Simulation summary

At the r2SCAN+rVV10 with HSE06 band edges level, SrAgP(10-12) [P63/mmc] contacted by CrB4(100) [Pnnm] (remark: this method failed a lab check: a barrier's change between two metals on one substrate) shows an electron barrier height of 0.549 eV and a hole barrier height of 0.394 eV.
At the r2SCAN with HSE06 band edges level, Yb3Si5 on a GaAs(100) substrate (remark: this method failed a lab check: a barrier's change between two contacts on one III–V crystal; this method failed a lab check: a barrier's change between two nitrides or other such compounds on Si or Ge) shows an electron barrier height of 0.206 eV and a hole barrier height of 1.02 eV.
According to r2SCAN+rVV10 with HSE06 band edges, Ag2BaSnS4(100) [I222] contacted by SrSn2As2(0001) [R-3m] (remark: this method failed a lab check: a barrier's change between two metals on one substrate) has an electron barrier height of 0.252 eV and a hole barrier height of 1.07 eV.
According to r2SCAN+rVV10 with HSE06 band edges, RuGa2(010) [Fddd] contacted by TaO2(100) [P42/mnm] (remark: this method failed a lab check: a barrier's change between two metals on one substrate) has an electron barrier height of 0.791 eV and a hole barrier height of -0.202 eV.
At the r2SCAN+rVV10 with HSE06 band edges level, CuAlTe2(001) [I-42d] contacted by TiN(100) [Fm-3m] (remark: this method failed a lab check: a barrier's change between two metals on one substrate) shows an electron barrier height of 1.08 eV and a hole barrier height of 1.03 eV.
At the r2SCAN+rVV10 with HSE06 band edges level, Ag2O3(010) [Fdd2] contacted by Ta5Ge3(101) [I4/mcm] (remark: this method failed a lab check: a barrier's change between two metals on one substrate) shows an electron barrier height of 0.255 eV and a hole barrier height of 1.45 eV.
At the r2SCAN+rVV10 with HSE06 band edges level, I41/amd YSi2(001) on Pmc21 AlInN2(100) [wurtzite (11-20)] (remark: this method failed a lab check: a barrier's change between two metals on one substrate) shows an electron barrier height of 0.426 eV and a hole barrier height of 2.09 eV.
According to r2SCAN+rVV10 with HSE06 band edges, Tl(0001) on K-ended KMgF3(001) (cubic perovskite structure) has an electron barrier height of 4.43 eV.
According to r2SCAN+rVV10 with HSE06 band edges, ZrO2(110) [Pca21] contacted by LuIr2(110) [Fd-3m], coincidence cell 2 (remark: this method failed a lab check: a barrier's change between two metals on one substrate) has an electron barrier height of 1.58 eV and a hole barrier height of 3.93 eV.
At the r2SCAN+rVV10 with HSE06 band edges level, ZnGeAs2(101) [I-42d] contacted by AuSn(10-10) [P63/mmc] (remark: this method failed a lab check: a barrier's change between two metals on one substrate) shows an electron barrier height of 0.648 eV and a hole barrier height of 0.373 eV.
At the r2SCAN+rVV10 with HSE06 band edges level, TeO2(101) [P41212] contacted by Ta(100) [Im-3m] (remark: this method failed a lab check: a barrier's change between two metals on one substrate) shows an electron barrier height of 1.74 eV and a hole barrier height of 2.38 eV.
According to r2SCAN+rVV10 with HSE06 band edges, Fm-3m CoSi2(110) on Cc Cu2GeSe3(010) (remark: this method failed a lab check: a barrier's change between two metals on one substrate) has an electron barrier height of 0.00651 eV and a hole barrier height of 0.477 eV.
At the r2SCAN+rVV10 with HSE06 band edges level, Mo(110) on MgAl2O4(001) (spinel structure) shows an electron barrier height of 2.83 eV.
At the r2SCAN+rVV10 with HSE06 band edges level, In(101) on Ca-ended CaZrO3(010) (orthorhombic perovskite structure) shows an electron barrier height of 1.63 eV.
According to r2SCAN+rVV10 with HSE06 band edges, GaP(110) [F-43m] contacted by VTc(110) [Pm-3m] (remark: this method failed a lab check: a barrier's change between two metals on one substrate) has an electron barrier height of 1.00 eV and a hole barrier height of 1.21 eV.
According to r2SCAN+rVV10 with HSE06 band edges, Au(001) on TeO2(100) (paratellurite structure) has an electron barrier height of 2.05 eV.
At the r2SCAN with HSE06 band edges level, Ca5Ge3 on Ge(111) shows an electron barrier height of 0.627 eV and a hole barrier height of 0.0261 eV.
According to r2SCAN+rVV10 with HSE06 band edges, NiAl(110) on HfO2(100) (polar orthorhombic hafnia structure) has an electron barrier height of 1.81 eV.
At the r2SCAN with HSE06 band edges level, TaSi2 on a CdS(10-10) substrate (remark: this method failed a lab check: a barrier's change between two contacts on one III–V crystal; this method failed a lab check: a barrier's change between two nitrides or other such compounds on Si or Ge) shows an electron barrier height of 0.112 eV and a hole barrier height of 2.05 eV.
According to r2SCAN+rVV10 with HSE06 band edges, the Hf(0001)–MoTe2 monolayer interface (remark: this method failed a lab check: a barrier's change between two contacts, against spectra) has an electron barrier height of 0.622 eV and a hole barrier height of 0.754 eV.
At the r2SCAN+rVV10 with HSE06 band edges level, XeF3(10-1) [P21/c] contacted by NiS(02-21) [R3m] (remark: this method failed a lab check: a barrier's change between two metals on one substrate) shows an electron barrier height of 1.27 eV and a hole barrier height of 2.97 eV.
At the r2SCAN+rVV10 with HSE06 band edges level, La2O3(0001) [P-3m1] contacted by LuMg(111) [Pm-3m] (remark: this method failed a lab check: a barrier's change between two metals on one substrate) shows an electron barrier height of 1.09 eV and a hole barrier height of 4.18 eV.
At the r2SCAN+rVV10 with HSE06 band edges level, Fm-3m Ac(100) on R-3m NaInSe2(10-14) (remark: this method failed a lab check: a barrier's change between two metals on one substrate) shows an electron barrier height of 0.00908 eV and a hole barrier height of 1.77 eV.
According to r2SCAN+rVV10 with HSE06 band edges, P-62m Pd2Si(0001) on Pnma Sr2Sn(100) (remark: this method failed a lab check: a barrier's change between two metals on one substrate) has an electron barrier height of 0.0662 eV and a hole barrier height of 0.461 eV.
According to r2SCAN+rVV10 with HSE06 band edges, P63/mmc Re(0001) on I4/mmm Ba2ZrO4(110) (remark: this method failed a lab check: a barrier's change between two metals on one substrate) has an electron barrier height of 1.12 eV and a hole barrier height of 3.49 eV.
At the r2SCAN+rVV10 with HSE06 band edges level, the Os(0001)–PtSe2 monolayer interface (remark: this method failed a lab check: a barrier's change between two contacts, against spectra) shows an electron barrier height of 1.17 eV and a hole barrier height of 0.567 eV.
At the r2SCAN+rVV10 with HSE06 band edges level, TiO2(100) [P42/mnm] contacted by FeRh(100) [Pm-3m] (remark: this method failed a lab check: a barrier's change between two metals on one substrate) shows an electron barrier height of 0.465 eV and a hole barrier height of 2.91 eV.
At the r2SCAN+rVV10 with HSE06 band edges level, CuInTe2(001) [I-42d] contacted by Ag(100) [Fm-3m], coincidence cell 3 (remark: this method failed a lab check: a barrier's change between two metals on one substrate) shows an electron barrier height of 0.597 eV and a hole barrier height of 0.234 eV.
At the r2SCAN+rVV10 with HSE06 band edges level, KZnF3(100) [Pm-3m] contacted by HfB2(11-20) [P6/mmm], coincidence cell 2 (remark: this method failed a lab check: a barrier's change between two metals on one substrate) shows an electron barrier height of 2.99 eV and a hole barrier height of 3.38 eV.
At the r2SCAN+rVV10 with HSE06 band edges level, Sr3Sn2O7(001) [Cmcm] contacted by Au(111) [Fm-3m], coincidence cell 2 (remark: this method failed a lab check: a barrier's change between two metals on one substrate) shows an electron barrier height of 1.68 eV and a hole barrier height of 2.45 eV.
According to r2SCAN+rVV10 with HSE06 band edges, Tl2PtCl6(111) [Fm-3m] contacted by Cu(111) [Fm-3m] (remark: this method failed a lab check: a barrier's change between two metals on one substrate) has an electron barrier height of 0.676 eV and a hole barrier height of 1.88 eV.
According to r2SCAN+rVV10 with HSE06 band edges, SiO2(001) [P43212] contacted by ZrSi2(010) [Cmcm] (remark: this method failed a lab check: a barrier's change between two metals on one substrate) has an electron barrier height of 3.50 eV and a hole barrier height of 4.09 eV.